amorphous oxide of Ga and Zn in the atomic ratio 2:1, O atom (bonded to 1 Ga and 2 Zn; 3.81 Å from the defect) at interstitial H (charge -1; as a hydroxyl; nearest metals Ga at 2.4 Å, Zn at 2.5 Å, Zn at 2.6 Å, Zn at 2.6 Å and Ga at 2.7 Å) by HSE06 on r²SCAN geometries (remark: such values missed their lab check; a learned potential made the glass; metals trap two of the electrons; includes a lasting rearrangement of the glass) → quadrupole coupling C_Q of ¹⁷O 5.18 MHz
an O vacancy near the interface of Al2O3 on Si(001), 2.3 Å into the amorphous Al2O3 from interface 2, the lower (001) face of Si against Al2O3, at a site bonded to 3 Al by HSE06 (remark: one site in one model; this method missed its lab check) → isotropic Al-27 hyperfine coupling of the atom with the most spin (charge state +1) 1369.2 MHz